Calculated properties

Q: What does r²SCAN give for C on the O site complexed with N on the O site in monoclinic hafnium dioxide (ground-state configuration in each charge state) (remark: not checked against measurements)?
A: The relaxation volume (charge +1, Fermi level at the valence band top) is 1.6 Å³, the relaxation volume (charge +1, Fermi level at the conduction band bottom) is 2.5 Å³, the slope of the formation energy with tensile biaxial strain in the (001) plane (charge +1, Fermi level at the valence band top) is 48 meV/% and the slope of the formation energy with tensile strain under uniaxial stress along [100] (charge +1, Fermi level at the valence band top) is -15 meV/%.

Q: What does rev-vdW-DF2//r2SCAN+rVV10 give for adsorbed C$_2$H$_4$ on a dried amorphous SiO$_2$ surface having strained, exposed Si atoms and 1.4 free OH groups per nm² (coverage 0.69 × 10¹⁴ cm⁻², molecular state) (remark: the same calculation in r2SCAN+rVV10 missed its lab check; one small patch, and a learned potential made the glass; the surface is metastable, as it has a lower form; at best metastable, as a reacted form is lower in r2SCAN+rVV10)?
A: The adsorption energy (negative if bound) is -0.38 eV.

Task: estimate the scalar-relativistic LDA result for a free pair of neutral sodium and sulfur atoms (lowest potential curve found, separated-atom asymptote set to zero) (remark: not checked against measurements).
Answer: interaction energy (0.125 Å apart) 9060.5 eV, interaction energy (0.15 Å apart) 6676.1 eV, interaction energy (0.2 Å apart) 3928.2 eV, interaction energy (0.25 Å apart) 2468.6 eV, interaction energy (0.3 Å apart) 1640.3 eV and interaction energy (0.35 Å apart) 1148.9 eV

Task: estimate the PBEsol on HSE06 geometries result for a divacancy (V2) in germanium (at the measured lattice, charge -1, spin 1/2, about Cs symmetry, nucleus: Ge with 4 Ge at 2.45 to 2.50 Å, 2.5 Å from the atom with the most spin, mean of 2 alike, the higher in isotropic coupling's size of 2 such) (remark: this charge is never the stable one; another electronic state than HSE06's; may be spin-contaminated).
Answer: net spin on the atom (in its Voronoi cell) 0.041 electrons

Task: estimate the transition-state theory on r2SCAN+rVV10 result for the reaction Ti(NMe2)4 → Ti(NMe2)3* + NMe2* (Ti(NMe2)4 = tetrakis(dimethylamido)titanium) on Co(0001) (clean surface) (in-plane cell area 0.84 nm², pressure of the gas 10 Pa) (remark: this method missed its lab check on sticking probabilities; crowded by its periodic images; the saddle may be that of another motion).
Answer: log10 of the prefactor of the reaction from the adsorbed state in s⁻¹ (250 °C) 12.7 and log10 of the rate constant of the reaction from the adsorbed state in s⁻¹ (250 °C) 7.5

Q: What does r2SCAN+rVV10 give for a free-standing (100) slab of polar orthorhombic (Pca21) Hf$_{0.5}$Zr$_{0.5}$O$_2$ with 2 cation layers (polar c axis, alternating Hf and Zr planes, relaxed in-plane lattice parameters, as-cut areas used, clean surfaces labeled by the as-cut polarization) (remark: not checked against measurements; the film left that phase as it relaxed, and what it became depends on the search)?
A: The spacing between cation layers 1 and 2 (counted from the polarization's positive face) is 2.401 Å.

Q: What does harmonic free energies on RPBE//rev-vdW-DF2 give for a layer of PF$_3$ adsorbed on the molybdenum/silicon-terminated (110) face of tetragonal-phase MoSi$_2$ (surface cell area 1.25 nm²) (remark: not checked against measurements; rough, and ignores reactions)?
A: The equilibrium coverage (200 °C, under 10 Pa of PF3) is 0.0 per nm², the equilibrium coverage (300 °C, under 10 Pa of PF3) is 0.0 per nm² and the equilibrium coverage (400 °C, under 10 Pa of PF3) is 0.0 per nm².

Q: What does one-shot HSE06 on r2SCAN+rVV10 orbitals and geometries give for an unsupported (112) nanosheet comprising 8 cationic layers of t-ZrO$_2$ (P42/nmc) (planes indexed in a 3.6 Å × 3.6 Å × 5.2 Å cell, no surface passivation, after in-plane cell relaxation, using pre-relaxation areas) (remark: not checked against measurements; the film left that phase as it relaxed, and what it became depends on the search)?
A: The excess energy per surface area (mean of both faces, relative to the crystal) is 1.140 J/m² and the energy relative to the bulk monoclinic (P21/c) phase is 425.6 meV per cation.

Q: What does B2GP-PLYP-D3(BJ)//ωB97X-D3(BJ) give for the gas-phase dissociative ionization e⁻ + SiMe2(OEt)2 → SiMe2(OEt) + OEt⁺ (rearranged) + 2 e⁻ (remark: not checked against measurements)?
A: The thermochemical threshold energy at 0 K is 11.45 eV.

Q: What does LAK on r2SCAN geometries give for an O atom (bonded to 1 In and 2 Ga at 1.85 to 2.05 Å) in a-In–Ga–Zn–O with cation ratio In:Ga:Zn = 2:2:1 (quenched structure 4, no defects) (remark: such values missed their lab check; a learned potential made the glass)?
A: The quadrupole coupling C_Q of ¹⁷O is 6.51 MHz.

Task: estimate the B3LYP-D4/C-PCM result for the first transition state in the aqueous cleavage of the Si-Si bond of Si(SiH3)2F-SiH3 (a cluster model of silicon) by HF (3 further explicit waters, etchant at 1 mol/L, associative path; at this point: Si-F forms and H transfer).
Answer: Si-Si distance (bond to the leaving group) 2.344 Å, magnitude of the imaginary frequency 494 cm-1, Si-F distance (forming bond) 2.320 Å and angle between the forming bond and the bond to the leaving group 78 degrees

Q: What does ωB97M(2)//PBE0-D3(BJ) give for the gas-phase reaction WCl5 + NH3 → WCl4(NH2) + HCl (remark: not checked against measurements; spin-orbit coupling is treated only roughly)?
A: The reaction enthalpy at 298 K is -21.3 kJ/mol.

Q: What does r²SCAN give for P on the Si site complexed with the H interstitial in β-trisilicon tetranitride (P6$_3$/m) (spin state with total moment 0 μB for defect charge +2 and 1 μB for defect charge +1, metastable form of the defect at charge +2) (remark: a lower electronic state was found; it has rearranged away from the named sites; one charge is never the lowest (negative U); the pair isn't bound at some charges; such values missed their lab check)?
A: The relaxation energy (charge +2, from the geometry of charge +1) is 3.86 eV.

Task: estimate the RPBE on r2SCAN+rVV10 geometries result for Mg single atom on pristine 1T-phase SnS$_2$ monolayer, free-standing (remark: not checked against measurements; may not be converged).
Answer: barrier to pass through the sheet from where it lands 2.67 eV

Q: What does B3LYP-D4/C-PCM with no outer waters give for [Sc(C$_3$H$_2$O$_4$)(H$_2$O)$_4$]+ (solvent: water) (octahedral, singlet, ligand bound by 2 carboxyl O; ligand, in any protonation state: malonate)?
A: The shortest bond length from Sc to the ligand's carboxyl O is 2.015 Å, the longest bond length from Sc to the ligand's carboxyl O is 2.025 Å, the shortest bond length from Sc to water is 2.164 Å and the longest bond length from Sc to water is 2.192 Å.

Task: estimate the PBE0-D3(BJ) result for gaseous [SnCl2]2.
Answer: dipole moment 2.01 D, HOMO energy -7.76 eV, computed HOMO-LUMO gap 5.39 eV, zero-point energy 12.4 kJ/mol, standard entropy at 298 K 444 J/(mol K) and harmonic wavenumber of the strongest infrared band 222 cm-1

Q: What does r2SCAN+rVV10 give for TiO$_2$:Ge (α-PbO$_2$ structure, 3 Ge_Ti in the 8-f.u. cell) (single SQS, zero stress, space group P1) (remark: not checked against measurements; the α-PbO2-type cell's phonons weren't tested)?
A: The shortest lattice constant is 4.463 Å, the middle lattice constant is 4.842 Å, the longest lattice constant is 5.425 Å, the volume per formula unit is 29.30 Å³ and the largest displacement from an ideal site is 0.09 Å.

Task: estimate the PBE0-D3(BJ)//ωB97X-D3(BJ) result for the gas-phase protolysis Nb((CH3)3CN)(N(CH3)2)3 + HCl → Nb((CH3)3CN)(N(CH3)2)2Cl + HN(CH3)2 (remark: the same calculation in ωB97M-V missed its lab check on transition metals' reaction enthalpies).
Answer: reaction enthalpy at 298 K -101.0 kJ/mol

Task: estimate the r2SCAN-D4//ωB97X-D3(BJ) result for the reaction C$_2$F$_5$I(g) + e⁻ → C$_2$F$_5$⁺(g) + I(g) + 2e⁻ (parent molecule: pentafluoroiodoethane).
Answer: thermochemical threshold energy at 0 K 11.42 eV

Task: estimate the rev-vdW-DF2 result for Al-terminated γ-TiAl(110) with one Al atom replaced by Mg at a depth of 2.7 Å (indexed on the four-atom unit cell).
Answer: height of Mg above the clean surface's top atoms -2.71 Å, displacement of Mg from the lattice site 0.02 Å, distance from Mg to the nearest Al 2.78 Å, distance from Mg to the nearest Ti 2.89 Å, Bader charge of Mg 1.36 e and largest displacement of a host atom 0.08 Å

Q: What does r2SCAN-D4/SMD//B3LYP-D4 give for Mo(O)$_2$(OH)(OMo(O)$_2$(OH)) + H$_2$O → 2 Mo(O)$_2$(OH)$_2$ in water (undissociated solutes at 1 mol L⁻¹ in pure water, no explicit solvent molecules) (remark: checked against only a few measurements)?
A: The Gibbs energy of reaction at 25 °C is 2.4 kJ/mol.

Q: What does r2SCAN+rVV10 give for a wurtzite Ga$_{0.67}$Sc$_{0.33}$N(0001) thin-film capacitor with its top and bottom Pt(111) electrodes shorted together (t$_{FE}$ = 8 cation layers, ordered alloy (minority-cation zigzag chains), Pt (fcc) strained to the FE, abrupt interfaces, single domain) (remark: not checked against measurements)?
A: The out-of-plane polarization in the film's middle as a share of the bulk's is 101 %.

Task: estimate the r2SCAN ΔSCF result for C on the O site complexed with an O vacancy in β-gallia (C2/m) (charge +2, on the O site with 4 Ga at 1.87 to 2.08 Å and the O site with 3 Ga at 1.84 to 1.94 Å, atom: C with 1 O at 1.57 Å and 3 Ga at 1.94 to 2.00 Å, part of the defect) (remark: such values missed their lab check; less sure, as charge may have moved towards the hole).
Answer: core-level C 1s binding-energy shift (relative to interstitial C at charge +4) -7.32 eV and final-state (screening) part of the C 1s shift (relative to interstitial C at charge +4) -1.00 eV

Task: estimate the r2SCAN+rVV10 result for the reaction SiH3(NiPr2) → SiH2(NiPr2)* + H* (SiH3(NiPr2) = (diisopropylamino)silane) on Mo(110) (clean surface) (1.12 nm² supercell) (remark: not checked against measurements).
Answer: reaction energy (from the separated reactants to the adsorbed products) -3.75 eV